When orthorhombic Ca$_{2}$MnO$_{3}$ (calcium manganese oxide) (space group Immm, No. 71) is calculated with r²SCAN, the magnetic moment per atom is 0.0 μB per atom. We ran MGGAC on CsScMnI6 (space group P312) (-3% biaxial strain in the (0001) plane) and found that its magnetic moment per atom is 0.6 μB per atom. We ran PBEsol on CrMn2Co (space group Fm-3m) (remark: doubtful) and found that its magnetic moment per atom is 1.2 μB per atom. When orthorhombic CsNiO$_{2}$ (cesium nickel oxide) (space group Cmcm, No. 63) (spins ferromagnetic) is calculated with PBEsol+SOC, the magnetic moment per atom is 0.2 μB per atom. When tetragonal BaMo$_{2}$O$_{4}$ (barium molybdenum oxide) (space group I4$_{1}$/amd, No. 141) is calculated with SCAN+rVV10, the magnetic moment per atom is 0.0 μB per atom. We ran LDA on triclinic C$_{14}$H$_{12}$CoN$_{2}$O$_{10}$ (space group P$\bar{1}$, No. 2) (at 8 GPa) and found that its magnetic moment per atom is 0.0 μB per atom. We ran PBEsol on rhombohedral La$_{6}$IrO$_{12}$ (lanthanum iridium oxide) (space group R$\bar{3}$, No. 148) (+2% biaxial strain in the (0001) plane) and found that its magnetic moment per atom is 0.2 μB per atom. We ran PBEsol+SOC on DyNi2Pb (space group Fm-3m) and found that its magnetic moment per atom is 1.2 μB per atom. We ran HSE06 on tetragonal Dy$_{4}$SiSe$_{3}$ (space group I4/mmm, No. 139) and found that its magnetic moment per atom is 2.4 μB per atom. When trigonal Na$_{2}$IrF$_{6}$ (sodium iridium fluoride) (space group P$\bar{3}$1m, No. 162) (at 2.5 GPa) is calculated with HSE06, the magnetic moment per atom is 0.1 μB per atom. We ran r²SCAN on cubic Fe-Al compound Fe$_{3}$Al (space group Fm$\bar{3}$m, No. 225) (+1% biaxial strain in the (111) plane) and found that its magnetic moment per atom is 1.9 μB per atom. In the lab, unstrained Fe3Al (Fm-3m) shows a saturation moment per atom of 1.3 μB. When tetragonal CrPt$_{5}$P (chromium platinum phosphide) (space group P4/mmm, No. 123) (spins ferromagnetic) is calculated with LDA, the magnetic moment per atom is 0.5 μB per atom. We ran LDA+U on GaMgO4V (space group Imma, no. 74) and found that its magnetic moment per atom is 0.3 μB per atom. We ran HSE12 on trigonal V$_{2}$TeSe$_{6}$ (space group P$\bar{3}$1m, No. 162) (on the lattice of Sn2TeSe6) and found that its magnetic moment per atom is 0.4 μB per atom. When monoclinic C$_{14}$H$_{24}$N$_{2}$NiO$_{15}$P$_{4}$ (space group C2/c, No. 15) (+2% biaxial strain in the (001) plane) is calculated with r²SCAN, the magnetic moment per atom is 0.0 μB per atom. When tetragonal BaCeCo$_{2}$O$_{6}$ (barium cerium cobalt oxide) (space group P4/mmm, No. 123) is calculated with r²SCAN (remark: doubtful), the magnetic moment per atom is 0.3 μB per atom. We ran rSCAN on FeAu (space group Pm-3m) (remark: not the ground state) and found that its magnetic moment per atom is 1.6 μB per atom. We ran r²SCAN on monoclinic Co-Pt-Cu compound Co$_{2}$Pt$_{2}$Cu$_{3}$ (space group C2/m, No. 12) and found that its magnetic moment per atom is 0.6 μB per atom. We ran rVV10 on tetragonal Mn-Ta-Mo-Ir compound MnTaMoIr (space group P4$_{2}$/mmc, No. 131) and found that its magnetic moment per atom is 0.8 μB per atom. We ran rVV10 on orthorhombic Cr$_{2}$OTeBr$_{2}$ (space group Pmmn, No. 59) (at 1 GPa) and found that its magnetic moment per atom is 1.0 μB per atom. We ran PBEsol on Co2FeAl (space group Fm-3m) (+2.4% biaxial strain in the (110) plane) and found that its magnetic moment per atom is 1.2 μB per atom. As measured, unstrained Co2FeAl (Fm-3m) has a saturation moment per atom of 1.38 μB. We ran r²SCAN on Ta4Fe5Ge (space group P4/mmm) and found that its magnetic moment per atom is 0.7 μB per atom. We ran HSE06 on tetragonal Tl$_{2}$MnSiS$_{4}$ (space group I$\bar{4}$2m, No. 121) (on the lattice of Tl2MnSiSe4) and found that its magnetic moment per atom is 0.0 μB per atom. When trigonal Zr$_{2}$V$_{2}$SSe$_{7}$ (space group P3m1, No. 156) is calculated with r2SCAN+D3(BJ), the magnetic moment per atom is 0.2 μB per atom. We ran rev-vdW-DF2 on H2NiO2 (space group C2/m) and found that its magnetic moment per atom is 0.0 μB per atom. We ran r²SCAN on monoclinic Ni-Ag-Rh compound NiAgRh$_{3}$ (space group Cm, No. 8) and found that its magnetic moment per atom is 0.3 μB per atom. We ran optPBE-vdW on orthorhombic Mn-Fe-Pd-Ni compound MnFe$_{3}$PdNi$_{3}$ (space group Imm2, No. 44) and found that its magnetic moment per atom is 1.6 μB per atom. When tetragonal Co$_{4}$Al$_{3}$Ge (cobalt aluminum germanide) (space group P4/mmm, No. 123) (at 10 GPa) is calculated with HSEsol, the magnetic moment per atom is 0.2 μB per atom. We ran HSEsol on tetragonal Mn$_{2}$IrRu$_{2}$PtAl$_{2}$ (space group P$\bar{4}$m2, No. 115) and found that its magnetic moment per atom is 0.9 μB per atom. When tetragonal Co$_{5}$PbGe (cobalt lead germanide) (space group P4/mmm, No. 123) is calculated with HSE06 (remark: doubtful: the cell isn't fully relaxed), the magnetic moment per atom is 1.4 μB per atom. When UAgSn (space group P63/mmc) is calculated with LDA, the magnetic moment per atom is 0.8 μB per atom. When tetragonal Mn$_{4}$Co$_{2}$GaSi (manganese cobalt gallium silicide) (space group P$\bar{4}$m2, No. 115) (+2.4% biaxial strain in the (001) plane) is calculated with PBEsol (remark: doubtful), the magnetic moment per atom is 0.6 μB per atom.